Computed values

Q: What does HSE06 hybrid DFT give for RbLaSeTe (R3m, #160)?
A: The computed min. direct gap is 2.975 eV and the hole effective mass (harmonic mean over directions) is 0.544 mₑ.